## CdCo2O3 in I-4m2
MACE-MPA-0 (machine-learned potential) results
remark: not the ground state
volume: 14 A^3/atom

## PtPd2NiSi4 in Pm, +1.12% shear strain between [001] and [010]
PBEsol results
DOS near E_F (about ±0.4 eV): 0.282 states/eV per atom
strain energy: 0.520 meV per atom
τ_shear: 1.073 GPa

## Ba2ZrTiO6 in Pmm2, +1.6% uniaxial deformation along [100], cell otherwise fixed
PET-OMat-S (machine-learned potential) results
strain energy: 2.836 meV per atom
σ (uniaxial, tension positive): 3.900 GPa

## HgZnS2 in R3m, on the lattice of CdZnS2
PBEsol results
bulk modulus B_0: 71 GPa